Calculated properties

Crystal	Space group	Case	Functional	Remark	Result
Mg7InSn2	I4/mmm	-	MS-B86bl	-	density of states within about 0.2 eV of the Fermi level 0.234 states/eV per atom
UIrSi3	I4mm	-	GGA-PBEsol	-	density of states within about 0.2 eV of the Fermi level 1.378 states/eV per atom; spin polarisation near the Fermi level 66.64 %; largest spin moment on one atom 1.910 μB
YInBi2	-	(110) slab, about 9 Å thick	r²SCAN	doubtful	density of states within about 0.2 eV of the Fermi level 0.431 states/eV per atom
Sr4ZnIn3 (110) surface	P4/mmm	11.1 Å film	SOGGA	doubtful	density of states within about 0.2 eV of the Fermi level 0.610 states/eV per atom
MnSeF	P3m1	sheet, 4 layers	HSE06	-	density of states within about 0.2 eV of the Fermi level 0.225 states/eV per atom; spin polarisation near the Fermi level 99.78 %; largest spin moment on one atom 4.191 μB
Ru3GeSi2 (110) surface	P4/mmm	4.2 Å film	GGA-PBEsol	-	density of states within about 0.2 eV of the Fermi level 0.847 states/eV per atom
Ta3WRu2 (001) surface	Imma	20.1 Å film	r2SCAN+D3(BJ)-ATM	-	density of states within about 0.2 eV of the Fermi level 0.591 states/eV per atom
Au2Ga2Sb	P63/mmc	(0001) surface, 6.4 Å film	r2SCAN+SOC	-	density of states within about 0.2 eV of the Fermi level 0.364 states/eV per atom
MnNi2Zn	I4/mmm	(100) surface, 3.7 Å film	r²SCAN	-	density of states within about 0.2 eV of the Fermi level 0.472 states/eV per atom; spin polarisation near the Fermi level -23.01 %; largest spin moment on one atom 4.051 μB
RuRh8	I4/mmm	(100) surface, 4.0 Å film	r²SCAN	-	density of states within about 0.2 eV of the Fermi level 1.619 states/eV per atom
SrLaPt2P2 (11-20) surface	P-3m1	8.3 Å film	r²SCAN	-	density of states within about 0.2 eV of the Fermi level 0.584 states/eV per atom
V2MoPd	-	(110) slab, about 11 Å thick, with Ni for the outermost Pd	HSE06	-	density of states within about 0.2 eV of the Fermi level 0.648 states/eV per atom